Calculated properties

crystal & space group & case & functional & result \\
\hline
InNiTlI$_6$ & No. 15 & - & r2SCAN+U & largest atom-resolved magnetic moment 1.56 μ_B; saturation magnetic polarisation J$_s$ 0.00 T; E(lowest non-FM order) − E(FM) -2 meV per magnetic atom \\
Zn$_2$Ru$_3$MnZr$_6$O$_2$ & No. 166 & (01$\bar{1}$2) slab & r2SCAN meta-GGA & surface energy 1.99 J m-2 \\